When a Zn atom (bonded to 4 O; 3.11 Å from the defect) at interstitial H (charge -1; as a hydroxyl; nearest metals Ga at 2.4 Å, In at 2.5 Å, Zn at 2.6 Å, In at 2.7 Å and Zn at 2.7 Å) in a-InGaZnO4 obtained at a quenching rate of 270 K ps⁻¹ is calculated with r2SCAN (remark: not checked against measurements; a learned potential made the glass; it may ionize in a larger cell; metals trap two of the electrons, and in HSE06 such forms are almost never as stable as charge +1; includes a lasting rearrangement of the glass; without the cell's charged background, about 0.2 eV higher per unit of positive charge; with the core hole its sign may differ), the ΔE_B(Zn 1s, initial state) with respect to the pristine-film Zn average is 0.13 eV and the Zn 1s binding energy shift in the initial-state approximation, relative to the same atom without the defect is 0.20 eV.